First-principles data

Hf2TiMo3C2 in P3m1; PET-OMat-S (machine-learned potential) (remark: without LO-TO splitting); highest optical phonon frequency at Γ 624 1/cm
KUF6 in #148; SevenNet-l3i5 (machine-learned potential); elastic stiffness coefficient c44 4.45 GPa; Poisson's ratio (Voigt–Reuss–Hill average) 0.313; longitudinal wave speed cL in a polycrystal 2.112 km/s; speed of sound (shear waves, polycrystal) 1.101 km/s; elastic Debye temperature θD 139.6 K
V3S4Se2 in P3m1; PBEsol+DMFT; largest local d moment surviving at long times in the paramagnet 0.589 μB; max. d-shell μ_inst 1.877 μB; mass enhancement factor 1.649
Fe6Al2SnPb3 in #44, pressurized to 9 GPa; r2SCAN meta-GGA; average DOS within approximately ±0.4 eV of the Fermi level 0.423 states/eV per atom; degree of spin polarisation around EF -21.45 %; maximum local spin moment 2.392 μB
In7Sn5 in #25; WC (remark: doubtful: it includes the strain energy of another functional's geometry); ΔEf 0.00 eV/atom
SrGaBO4 in #62; MACE-MPA-0 (machine-learned potential); bulk modulus B 111 GPa
TaN in #194; r2SCAN meta-GGA (remark: doubtful); Fermi velocity averaged over the Fermi surface 3.921 10⁵ m/s
BiCrO3 in #161; PBEsol+DMFT (remark: not the ground state); largest local d moment surviving at long times in the paramagnet 2.902 μB; max. d-shell μ_inst 3.041 μB
RhAl5 in #123; r2SCAN meta-GGA; bulk modulus B 114 GPa
2H-LiTaSe2 in #194; DFT (PBEsol); elastic stiffness coefficient c13 40.96 GPa; elastic stiffness coefficient c33 110.5 GPa; elastic stiffness coefficient c44 47.64 GPa; Poisson's ratio (Voigt–Reuss–Hill average) 0.218; longitudinal wave speed cL in a polycrystal 4.232 km/s; speed of sound (shear waves, polycrystal) 2.542 km/s
ScCu3P2 in #164; r²SCAN+rVV10+SOC; ΔEf -0.58 eV/atom
Ta6WPd in #139; r²SCAN+D3(BJ)-ATM; mean atomic volume 17.2 Å³/atom
SrCrF6 in Fm-3m; MS-B86bl; average DOS within approximately ±0.2 eV of the Fermi level 0.995 states/eV per atom; degree of spin polarisation around EF 100 %; maximum local spin moment 1.989 μB
Te2Se in #160; GW (G₀W₀@r²SCAN); theoretical minimum direct band gap 0.998 eV
Nb2Ti3Mo4 in #164; DFT (PBEsol); mean atomic volume 15.9 Å³/atom
Y4LuP5 in I4/m; WC (remark: doubtful: it includes the strain energy of another functional's geometry); ΔEf -1.68 eV/atom
BaSr4La4 in #139; TM (remark: doubtful: it includes the strain energy of another functional's geometry); ΔEf 0.19 eV/atom
VSn2PtS8 in #10; vdW-DF2; average DOS within approximately ±0.4 eV of the Fermi level 0.308 states/eV per atom; degree of spin polarisation around EF 57.80 %; maximum local spin moment 1.321 μB
SrCa3Hf4Sb8 in #166, pressurized to 2 GPa; r2SCAN meta-GGA; theoretical energy band gap 0.00 eV
TaC2 in P6/mmm; DFT-LDA; ΔEf 1.31 eV/atom
Ag2HgSnTe4 in #38; r2SCAN meta-GGA; density 6.362 g/cm3; avg. NN distance rNN 2.767 Å
LiBiO3 in R3c, on the lattice of LiNbO3; HSE06 hybrid DFT; theoretical minimum direct band gap 2.292 eV [experimental value: unstrained LiBiO3 (Pccn): optical gap 1.8 eV (diffuse reflectance)]
NbW2Te6 in #8; optB88-vdW; average DOS within approximately ±0.2 eV of the Fermi level 0.492 states/eV per atom
CGe2Si5 in #25; DFT-LDA; average DOS within approximately ±0.2 eV of the Fermi level 0.076 states/eV per atom